Within ωB97M-V without VV10//ωB97X-D3(BJ), gaseous AsO2(OH) (name: hydroxodioxoarsenic) is found to have a net dipole moment of 2.78 D.
A Si atom (in SiH2; bonded to 2 H, and to O and Si of the surface) of reacted SiH2 (turned into H3OSi (with OH from the slab, on Si)) on α-cristobalite SiO₂(101) surface with 4.9 single silanol groups per nm² (coverage 0.61 per nm²) was studied in r2SCAN on r2SCAN+rVV10 geometries (remark: other products may be lower), where its ground-state q_Bader(Si) equals 2.34 e, its Bader charge on Si in the core-hole state, including the charge of the hole equals 1.29 e and its adsorbate's uptake of Bader electrons in response to core ionisation (overstates the charge transfer) equals 1.19.
Within DFT-r2SCAN, a Zn atom (neighbours O at 1.94, 1.97, 1.98 and 2.11 Å; nearest metal Zn at 2.80 Å; 2.64 Å from the defect) at an O vacancy (charge +2; the missing O was bonded to 2 In and 2 Zn; nearest metals In at 2.1 Å, Zn at 2.6 Å, Zn at 2.6 Å, In at 2.7 Å and Zn at 3.2 Å) in amorphous In-Zn oxide (In:Zn = 1:3) (remark: such values missed their lab check; a learned potential made the glass; includes a lasting rearrangement of the glass; the sign means little, as η is near 1) is found to have a C_Q(⁶⁷Zn) of -14.5 MHz and an electric field gradient asymmetry parameter of 0.99.
Within LAK on r2SCAN geometries, an O atom (bonded to 1 In and 2 Ga; 3.15 Å from the defect) at an O vacancy holding one H (charge +1; as H on metal; the missing O was bonded to 2 Ga and 1 Zn; nearest metals Ga at 1.8 Å, Zn at 1.8 Å, Ga at 2.9 Å, Zn at 3.8 Å and Ga at 3.9 Å) in amorphous form of InGaZnO₄ (remark: such values missed their lab check; a learned potential made the glass) is found to have a C_Q(¹⁷O) of 5.46 MHz.
Within r2SCAN+rVV10//rev-vdW-DF2, H₂O* → OH* + H* on Mo(110) (remark: not checked against measurements) is found to have a reaction energy with each species adsorbed separately of -1.58 eV.
Within DFT-r2SCAN, HfO₂:Lu,Nb (3.12 and 3.12 cat%, respectively) in the monoclinic P21/c phase (stress-free, one quasi-random Hf30LuNbO64 cell) (remark: not checked against measurements) is found to have a relative energy (polar Pca2_1 phase = 0) of -59.2 meV per formula unit.
the wet-etch step in which aqueous F⁻ breaks the Sc-O bond of the Sc₂O₃ cluster model Sc(OH)F(H₂O)-OSc(OH)₂(H₂O) (3 further explicit waters, etchant at 1 mol/L, a path on which the metal first binds the new group) was studied in B3LYP-D4/C-PCM (remark: this method missed its lab check; the metal has fewer neighbors than in many solids, so may react far more easily than its film; the metal may hold too few waters; ωB97M-V's barriers on metals are below measured ones; forms with a further bridge, which can be much lower, were left out), where its Gibbs free energy increase at 25 °C between the two points that define the ωB97M-V barrier equals 50.1 kJ/mol.
Within ωB97M-V//ωB97X-D3(BJ), the reaction BH₂(NH₂)(g) + e⁻ → BH₂⁻(g) + NH₂(g) (remark: not checked against measurements; a ground state's spin is unsure) is found to have a thermochemical threshold E_th(0 K) of 5.84 eV.
Cu substituting for Al at the metastable form of the coincidence interface of Al-terminated θ-CuAl2(001) with Ta-terminated WC-type TaN(0001) (one antisite atom per 1.08 nm², matched at 3:15 surface cells, rotated by 15°, TaN strained by 0.1% and -3.7%) was studied in RPBE (remark: not checked against measurements; an idealized interface, with no sites tried inside the TaN; the clean interface may be only metastable), where its segregation energy at the most stable site, relative to a substitutional site in bulk CuAl₂ (negative = favorable segregation) equals -0.21 eV.
Within scalar-relativistic Hartree-Fock, a neutral I atom interacting with a neutral Tl atom in vacuum (lowest electronic state found, head-on collision, by centre-of-mass energy) (remark: not checked against measurements) is found to have a distance of closest approach r_0 at E = 300 eV of 1.054 Å, a distance of closest approach r_0 at E = 1000 eV of 0.788 Å and a distance of closest approach r_0 at E = 3000 eV of 0.577 Å.
Bis(ethylcyclopentadienyl)ruthenium adsorbed on a full inhibitor layer of acetic acid (bound by AcOH + OH* → C2H3O2* + H2O; 5.7 per nm²) on wz-CoO(0001) with 5.7 bridging OH nm⁻², as a model of the native oxide on cobalt (1.40 nm² cell, gas at 10 Pa) was studied in transition-state theory on rev-vdW-DF2//r2SCAN+rVV10 (remark: not checked against measurements; this method nearly closes the oxide's gap; with estimated vibrations), where its log10(θ) at adsorption-desorption equilibrium for the intact molecule, 250 °C, reactions ignored equals -9.9.
Within DFT-PBEsol, a substitutional Mo impurity at the Al site in zinc-blende aluminum phosphide (No. 216) (charge +1, 2 unpaired electrons) is found to have an isotropic on-site force constant of Mo of 16.3 eV/Å².
Ag on Ru's site in Ru (P63/mmc) was studied in r2SCAN + defect scattering theory, where its average residual resistivity per at.% over crystal directions, dilute limit equals 4.64 μΩ cm per at.%, its dilute-limit defect resistivity per at.% for current along a equals 5.05 μΩ cm per at.% and its Δρ_0,c per at.% in the dilute limit equals 3.83 μΩ cm per at.%.
Rh on Si's site in β-Si3N4 (P63/m) (net spin 1 μB at charge -2 and 0 μB at charge -3, in a metastable form at charge -2) was studied in DD-r2SCAN (remark: one charge is never the lowest (negative U); the spin is unsure; a lower electronic state was found; the carrier changes its orbital on the way; one vibration describes it poorly; such barriers missed their lab check, and real ones can be far lower), where its classical electron capture barrier at charge -2 from the configuration coordinate diagram equals 0.26 eV, its ΔE_b for e⁻ capture (Marcus), initial charge state -2 equals 0.00 eV and its Marcus hole-capture barrier, q = -3 equals 2.07 eV.
Tetraisopropoxohafnium adsorbed on a full inhibitor layer of butanethiol (bound by BuSH → C4H9* + S* + ½ H2; 2.7 per nm²) on W(110) (clean surface) (1.48 nm² cell, gas at 10 Pa) was studied in transition-state theory on optB88-vdW//r2SCAN+rVV10 (remark: not checked against measurements; its electronic state is in doubt; with estimated vibrations), where its log10(θ) at adsorption-desorption equilibrium for the intact molecule, 250 °C, reactions ignored equals -4.1.
Within HSE06 on r2SCAN+rVV10 geometries, polar orthorhombic (Pca21) Hf0.5Zr0.5O2 with Mn on 3.12% of the cation sites and compensating vacancies on 1.56% of the O sites (stress-free, one quasi-random Zr16Hf15MnO63 cell, uniform polarization reversal with oxygen crossing the cation planes, through Pbcm) (remark: not checked against measurements) is found to have a switching barrier E_b of 174.3 meV per formula unit.